When Ag2ZnGeS4 (space group Pc) is calculated with r2SCAN, the volume is 21.5 Å³/atom.
When Ni2Ga2Al (space group P-3m1) is calculated with PBEsol, the volume is 13.4 Å³/atom.